Computed values

Within LC-ωPBE-D3(BJ)/SMD//B3LYP-D4, aqueous-phase Hf–O bond scission in the cluster model Hf(OH)₃–OAl(OH)₂(H₂O) of doped or mixed HfO₂ by a HF + H₃O⁺ etchant (3 more waters included explicitly, 1 mol dm⁻³ etchant with its components already associated, metal first takes up the new ligand) (remark: this method missed its lab check; includes the metal's uptake of water; the metal may hold too few waters; forms with a further bridge, which can be much lower, were left out) is found to have a Gibbs energy of the reactant complex relative to the separated reactants (25 °C) of -122.8 kJ/mol and a Gibbs energy of the first transition state relative to the separated reactants (Hf-F forms, 25 °C) of -71.7 kJ/mol.
the Al(CH₃)₃ adsorbate on the IrAl(110) slab with mixed Al–Ir termination and a pre-existing Cl adlayer of 7.8 atoms/nm² (lateral cell area: 1.02 nm²) was studied in optB88-vdW//rev-vdW-DF2 (remark: the same calculation in rev-vdW-DF2 missed its lab check on clean surfaces; the layer rearranges into a higher form than its reference, and a lower one may exist; it may split as it lands; a bond is so stretched that an adsorbate may be little more than its pieces; an adsorbed state may be short-lived; it binds differently on the clean surface), where its change in adsorption energy from the clean surface (positive if weaker) equals 0.78 eV.
Within PBEsol on HSE06 geometries, the point defect Nb_Si in β-Si₃N₄ [P6₃/m, hexagonal] (charge -1, spin 1, about Cs symmetry, nucleus: Si with 4 N at 1.66 to 1.76 Å, 3.03 Å from the atom with the most spin, mean of 2 alike) is found to have a net spin on the atom (in its Voronoi cell) of 0.024 electrons.
the dissociation of adsorbed CH₃CH₂I into adsorbed C₂H₅ and I on Ir(111) at an EtCp precoverage of 1.9 nm⁻² (lateral cell area: 1.61 nm²) was studied in optB88-vdW//rev-vdW-DF2 (remark: the same calculation in rev-vdW-DF2 missed its lab check on clean surfaces' barriers; any barrier to entering the layer is left out; further bonds break past the saddle), where its energy of the transition state relative to the gas-phase reactant equals -0.59 eV.
adsorbed MoF₆ on bare Cu(100) (molecularly adsorbed at 0.99 per nm²) was studied in r2SCAN+rVV10, where its shortest bond from adsorbate F to surface Cu equals 2.02 Å and its largest change in Mo-F bond length on adsorption equals 0.227 Å.
The etch step (*O)3Si(OH) + HF(g) → (*O)2SiF(OH) + *OH (HF breaking the Si-O back bond) on SiO₂ (amorphous, free surface OH: 1.4 nm⁻²) (initial d(Si-O) = 1.62, 1.63, 1.65, 1.66 Å at the reacting Si, 1.66 Å bond broken, cell area 1.45 nm²) was studied in transition-state theory on HSE06-D3(BJ)//r2SCAN+rVV10 (remark: r2SCAN+rVV10 missed its lab check on barriers; one patch of a glass that a learned potential made; one site of one small amorphous model; the surface is metastable, as it has a lower form), where its log10 of the rate constant of crossing the barrier in s⁻¹ (from the adsorbed state, 25 °C) equals -1.4, its log10 of the rate constant of crossing the barrier in s⁻¹ (from the adsorbed state, 250 °C) equals 4.2 and its log10 of the rate constant of crossing the barrier in s⁻¹ (from the adsorbed state, 600 °C) equals 7.2.
Within r2SCAN-D4/SMD//B3LYP-D4 with 12 explicit outer waters, [Ti(C₆H₇O₇)(OH)(H₂O)₃]²⁺ = [Ti(C₆H₆O₇)(OH)(H₂O)₂]⁺ + H₂O + H⁺ (aqueous) (ligand, in any protonation state: citrate) (remark: the same calculation in ωB97M-V/SMD missed its lab check; the method's mean absolute error on like measurements is 2.6 log units) is found to have a pKa at 25 °C of -6.1.
the gas-phase ligand exchange Al(C₂H₅)₂(CH₃) + Al(CH₃)₃ → 2 Al(C₂H₅)(CH₃)₂ was studied in r2SCAN-D4//ωB97X-D3(BJ) (remark: not checked against measurements), where its reaction enthalpy at 298 K equals -0.4 kJ/mol.
Within a collision-limit estimate on CCSD(T)//PBE0-D3(BJ), the gas-phase reaction ZnMe(O2CH) → ZnMe + O2CH (remark: not checked against measurements; a large T1 diagnostic; the program warned about an electronic state) is found to have a log10 of an upper bound on the high-pressure rate constant in s⁻¹ (200 °C) of -33.7, a log10 of an upper bound on the high-pressure rate constant in s⁻¹ (300 °C) of -24.6 and a log10 of an upper bound on the high-pressure rate constant in s⁻¹ (400 °C) of -18.2.
The point defect Au_Rh in AlRh [Pm3̄m, cubic] (rich limits from the elemental reference phases or the onset of spontaneous vacancy formation, neglecting secondary compound phases) was studied in r²SCAN (remark: not checked against measurements), where its solution energy (Rh-rich, Au from bulk Au) equals 2.35 eV and its solution energy (Al-rich, Au from bulk Au) equals 0.57 eV.
Within r²SCAN, an O atom (bonded to 4 Zn; 3.19 Å from the defect) at interstitial H (charge -1; as a hydroxyl; nearest metals Ga at 2.4 Å, Zn at 2.5 Å, Zn at 2.5 Å, Zn at 2.7 Å and Zn at 2.7 Å) in a-Ga-Zn-O (cation ratio Ga:Zn = 1:2) (remark: such values missed their lab check; a learned potential made the glass; metals trap two of the electrons, and in HSE06 such forms are almost never as stable as charge +1; includes a lasting rearrangement of the glass) is found to have a quadrupole coupling C_Q of ¹⁷O of 3.23 MHz and a field-gradient asymmetry η of 0.62.
An In atom (bonded to 6 O at 2.11 to 2.29 Å) (the lower in coupling of 2 such) in a-In-Ga-O (cation ratio In:Ga = 1:2) (defect-free, melt-quenched sample 5) was studied in r²SCAN (remark: such values missed their lab check, which had only other elements; a learned potential made the glass), where its quadrupole coupling C_Q of ¹¹⁵In equals -133 MHz and its field-gradient asymmetry η equals 0.47.